Calculated properties

1. H₄FeO₂Br₂ [C2/m], spiral magnetic structure, 90° turn angle: LDA electronic DOS in a window of about ±0.4 eV centered on the Fermi energy 0.346 states/eV per atom, highest spin moment of any atom 3.483 μ_B, total energy with respect to the ferromagnetically initialised state -2.746 meV per Fe atom
2. CrAu₃ [P6₃/mmc], spiral magnetic structure, 90° turn angle: BLYP electronic DOS in a window of about ±0.4 eV centered on the Fermi energy 0.430 states/eV per atom, highest spin moment of any atom 3.917 μ_B, ΔE relative to the FM-initialised state -45.07 meV per Cr atom
3. CO2 [Pnma], at 2 GPa: HSE06+D3 (remark: doubtful: two programs disagree under rVV10) a-axis lattice constant 8.727 Å, volume strain ε_V -15.50 %
4. C₃BrN [P2₁/m]: DD-r²SCANH computed lowest direct band-gap energy E_dir 6.424 eV
5. Hg3STe2 [Imm2]: r²SCAN bulk modulus 44 GPa
6. Ag₂ZnSiO₄ [C2/m]: MACE-MPA-0 (machine-learned potential) Voigt–Reuss–Hill shear modulus 48.46 GPa, Hill-averaged Young's modulus 129.9 GPa, Poisson's ratio (Voigt–Reuss–Hill average) 0.340, isotropic aggregate V_P 5.552 km/s, polycrystalline shear wave velocity 2.735 km/s, Debye temperature (elastic) 399.8 K
7. C₆H₁₀INO₂ [P-1], external pressure of 4 GPa: r²SCAN+D3(BJ) d_max from N to its first coordination shell 1.023 Å, volume strain ε_V -16.97 %
8. TiSi [P213]: LDA electronic DOS in a window of about ±0.2 eV centered on the Fermi energy 0.924 states/eV per atom
9. ZnBi₂ [P6/mmm]: SevenNet-0 (machine-learned potential) (remark: doubtful: it relaxed to a cell whose proportions differ from the given one's by over 8%) formation energy per atom 0.18 eV atom⁻¹
10. Hf₃Zr₂WN₆ [P3m1]: PET-OMAD-S (machine-learned potential) Voigt–Reuss–Hill shear modulus 141.7 GPa, Hill-averaged Young's modulus 359.2 GPa, second-order elastic constant C11 453.6 GPa, second-order elastic constant C12 159.3 GPa, second-order elastic constant C13 160.3 GPa, second-order elastic constant C33 447.6 GPa
11. LuInCl₂Br₄ [C2]: MGGAC electron effective mass 1.09 m0
12. Ti5Nb [Amm2]: vdW-DF-C09 (remark: doubtful: it includes the strain energy of another functional's geometry) formation energy per atom 0.05 eV atom⁻¹